## ordered In₀.₅GaAl₀.₅O₃ (space group No. 8), biaxially strained by +1.6% in the (001) plane
GGA-PBEsol results
conduction-band effective mass: 0.25 mₑ

## magnesium tin nitride (space group No. 156)
r²SCAN results
remark: without LO-TO splitting
highest Γ-point phonon frequency: 674 cm⁻¹

## manganese metagermanate (space group No. 161)
mBJ results
remark: not the ground state
conduction-band effective mass: 0.35 mₑ

## TiPbLiH₆ (space group No. 216), biaxially strained by +2% in the (001) plane
GGA-PBE results
V/N: 12 Å³ per atom

## Sc₃Si₆N₁₁ (space group No. 100)
GFN1-xTB (tight binding) results
calculated VBM–CBM gap: 0.2 eV

## Ti3S2Se2Te2 (space group C2/m)
LDA results
V/N: 22 Å³ per atom

## AlGaInN₃ (space group No. 156)
GGA-PBEsol results
Voigt–Reuss–Hill shear modulus: 82.20 GPa
Young's modulus E in the Hill approximation: 212.1 GPa
elastic constant C11: 295.8 GPa
elastic constant C12: 104.7 GPa
elastic constant C13: 88.91 GPa

## β-tin nitride
HSE06@PBE results
calculated smallest valence-to-conduction band gap at the same k-point: 1.299 eV
expt.: Sn3N4 (γ, spinel, Fd-3m): band gap 1.55 eV